Simulation summary

GGA-PBE run on ScIn2AlN4 in No. 99, [110] axis strained uniaxially by +2.4% finished: lattice parameter a = 3.246 angstrom, c-axis length = 8.984 angstrom, mass density = 6.277 g/cc, average distance from each atom to its closest neighbor = 2.118 angstrom, smallest first-neighbour distance of scandium = 2.056 angstrom, first-shell Sc bond distance (max.) = 2.381 angstrom
GGA-PBEsol run on InGaNAs in Pm, -1% uniaxial strain along [010] finished: V/N = 18 Å^3/atom
GGA-PBE run on Cs2Rb2Cl3Br in No. 99, (100) in-plane biaxial strain of +1.6%, no out-of-plane cell relaxation (remark: without LO-TO splitting) finished: highest phonon wavenumber at q = 0 (without LO–TO splitting) = 123 cm⁻¹
PBE+D3(BJ) run on GeSn3S5Se3 in No. 6, biaxially strained by +0.8% in the (001) plane finished: lattice parameter a = 6.406 angstrom, cell length b = 3.706 angstrom, c-axis length = 11.59 angstrom, mass density = 4.985 g/cc, average distance from each atom to its closest neighbor = 2.568 angstrom, smallest first-neighbour distance of sulfur = 2.452 angstrom